Simulation summary

A surface Co atom (bonded to 9 Co, and to 2 C and Mo of the adsorbate; 0.3 Å above the adsorbate-free surface's top heavy atom) beside intact adsorbed Mo(C6H6)2 on clean Co(0001) (1.19 nm⁻² coverage) was studied in r²SCAN ΔSCF on r²SCAN+rVV10 geometries (remark: its lab check passed, but had no case like this; partly dissociated, with a bond stretched by over 18%; its calibration, in a metal, may not carry over; about the mean of a spin-split line), where its Co 2p3/2 core-level binding energy relative to E_F (calibrated against one experimental peak) equals 778.32 eV.